At the PBEsol on r²SCAN+rVV10 geometries level, the TiN/o-HfO2/TiN stack in short circuit ((001)-oriented Pca2_1 film, Ti-terminated (111) electrodes) (8 cation planes thick, rock-salt TiN strained to fit the film, abrupt single-domain model, polarization counted from cubic fluorite, with 1/2 O removed and 1/2 N added for each outermost cation at its top interface, at the bottom electrode) (remark: the same calculation in r2SCAN+rVV10 missed its lab check; a band edge is near the Fermi level in r2SCAN+rVV10, so carriers may spill into the film; electrons in the film probably pin an interface's barrier; includes any change in the interface's bonding) shows an electron barrier change ΔΦ_n upon polarization switching (away from the electrode minus toward it) of -0.26 eV.
At the DFT-HSE06 level, a Ti dopant on a Si site complexed with a Si vacancy in 4H-carborundum (hk configuration on Si sites, total magnetic moment 2 μ_B for q = -2 and 1 μ_B for q = -3) (remark: such values missed their lab check) shows a luminescence band width at 0 K for capture of a hole by the defect with charge -3 of 0.36 eV.
According to PBE0-D3(BJ)/SMD//B3LYP-D4, B–O bond cleavage in B(OH)2-OSi(OH)3 (a borosilicate glass cluster model) by HF in aqueous solution (extra explicit waters: 6, etchant: 1 M, mechanism: associative) (remark: this method missed its lab check) has a ΔG of the product complex vs. separated reactants (25 °C) of 12.7 kJ mol⁻¹.
At the PBEsol on HSE06 geometries level, a Ti dopant on a Hf site in o-hafnium dioxide (Pca2_1, orthorhombic) (charge +1, spin 1/2, about C1 symmetry, nucleus: Hf with 7 O at 2.09 to 2.23 Å, 2.13 Å from the atom with the most spin) (remark: hardly checked against measurements for such a metal; a lower, rearranged state exists; the electron may be partly the host's own; the isotropic part lacks core polarization) shows an isotropic hyperfine coupling constant of ¹⁷⁷Hf of -13.3 MHz and a dipolar ¹⁷⁷Hf hyperfine coupling constant T (A∥ = a_iso + 2T) of -0.34 MHz.
At the r²SCAN+rVV10 level, AlN(10-10), with one OH on each top Al and one H on each top N, after replacing 4.3 OH per nm² by Br (0.93 nm² cell) (remark: the starting surface has a lower form) shows an initial-state mean Bader charge of the surface aluminum atoms that go on to bond 1 added Br of 2.52 e, a Q_Bader (mean, after modification) of surface Al bonded to 1 added Br of 2.48 e, an initial mean bond distance to back-bonded N neighbours, intact bonds, for surface Al that takes up 1 added Br of 1.893 Å and a final mean length of surviving Al–N back bonds at surface Al coordinated by 1 added Br of 1.888 Å.
According to LAK on r²SCAN geometries, an O atom (bonded to 3 In and 1 Zn; 3.86 Å from the defect) at interstitial H (charge -1; as H on metal; nearest metals Zn at 1.9 Å, In at 1.9 Å, Zn at 2.1 Å, Zn at 2.2 Å and In at 3.4 Å) in amorphous indium gallium zinc oxide with an atomic ratio of In:Ga:Zn = 2:1:3 (remark: such values missed their lab check; a learned potential made the glass; usually not the lowest form at this charge; includes a lasting rearrangement of the glass) has a nuclear quadrupole coupling constant C_Q of ¹⁷O of 2.44 MHz.
According to r²SCAN+rVV10, the band of the bend of CH bonded to two C (mixed with the C-C stretch of CH bonded to two C; the highest in wavenumber of 8 such; one mode per cell) at the reacting site after the step O-H* + SiPh(OMe)3 → O-SiPh(OMe)2* + MeOH on alpha-cristobalite SiO2 (101) surface carrying 4.9 × 10¹⁴ single silanols/cm² (A_cell = 1.6 nm²) (remark: such values missed their lab check in r2SCAN+rVV10; the product may have lower forms) has a harmonic frequency of 1458 cm^-1.
At the r²SCAN+rVV10 level, a free-standing (001) film of 6 cation layers cut from polar orthorhombic (Pca21) ZrO2 (polar axis c, 1×2 cell, with 2 × (OH⁻ added on the positive face and H⁺ added on the negative face), doped with 2 Dy for Zr and 1 O vacancy per 53 Å² cell, dopants in the outermost cation layer at the polarization's positive face) (remark: not checked against measurements; includes a lasting rearrangement of the host) shows a Dy incorporation energy per Dy (bixbyite Dy2O3 in, monoclinic ZrO2 out) of -0.215 eV per Dy.